DFT results

Task: estimate the r²SCAN+rVV10 result for trigonal SnBi4S7 in P-3m1 (+2.4% uniaxial strain along [11-20]).
Answer: elastic strain energy 3.261 meV atom⁻¹ and applied uniaxial stress (σ > 0 for tension) 1.687 GPa

Task: estimate the vdW-DF2 result for zinc-blende CdTe in F-43m (+1% biaxial strain in the (111) plane).
Answer: elastic strain energy 0.984 meV atom⁻¹ and mean in-plane stress σ_∥ (positive = tensile) 0.483 GPa

Q: What does DFT (r2SCAN) give for tetragonal MgAl2GeN4 in I-42m (+1.5% biaxial strain in the (100) plane)?
A: The elastic strain energy is 3.883 meV atom⁻¹ and the mean in-plane stress σ_∥ (positive = tensile) is 3.828 GPa.

Task: estimate the DFT (PBEsol) result for rhombohedral Cs2RbMg3H9 in R-3m (-3% uniaxial strain along [11-20]).
Answer: elastic strain energy 2.195 meV atom⁻¹ and applied uniaxial stress (σ > 0 for tension) -1.530 GPa

Task: estimate the PET-MAD-S 1.6 (machine-learned potential) result for cubic MgTe in F-43m (+1% uniaxial strain along [001]).
Answer: elastic strain energy 0.311 meV atom⁻¹ and applied uniaxial stress (σ > 0 for tension) 0.237 GPa

Task: estimate the PET-OMat-S (machine-learned potential) result for zincblende CdS (+1% biaxial strain in the (110) plane).
Answer: elastic strain energy 1.419 meV atom⁻¹ and mean in-plane stress σ_∥ (positive = tensile) 0.861 GPa

Q: What does hybrid DFT (HSE06) give for InGa2BAs4 in R3m (-0.8% biaxial strain in the (0001) plane)?
A: The elastic strain energy is 1.381 meV atom⁻¹ and the mean in-plane stress σ_∥ (positive = tensile) is -1.288 GPa.

Task: estimate the r²SCAN+D3(BJ) result for monoclinic ZrTi2SnS8 in P2/m (-0.75% biaxial strain in the (001) plane).
Answer: elastic strain energy 1.244 meV atom⁻¹ and mean in-plane stress σ_∥ (positive = tensile) -1.273 GPa

Task: estimate the vdW-DF3-opt2 result for 1T-PtS2 in P-3m1 (+3.38% shear strain between [1-100] and [0001]) (remark: doubtful: it relaxed to a cell whose proportions differ from the given one's by over 8%).
Answer: elastic strain energy 2.466 meV atom⁻¹ and shear stress component 1.273 GPa

Task: estimate the hybrid DFT (HSE06) result for cubic CuZn3Te4 in P-43m (-2% biaxial strain in the (110) plane).
Answer: elastic strain energy 5.111 meV atom⁻¹ and mean in-plane stress σ_∥ (positive = tensile) -1.518 GPa

Q: What does vdW-DF3-opt1 give for hexagonal MnAl5 in P-62m (+1.5% biaxial strain in the (0001) plane, other dimensions held)?
A: The elastic strain energy is 5.791 meV atom⁻¹ and the mean in-plane stress σ_∥ (positive = tensile) is 4.134 GPa.

Task: estimate the DFT (r2SCAN) result for MgCN2 in P63/mmc (-3.6% uniaxial strain along [1-100], other dimensions held).
Answer: elastic strain energy 8.072 meV atom⁻¹ and applied uniaxial stress (σ > 0 for tension) -6.330 GPa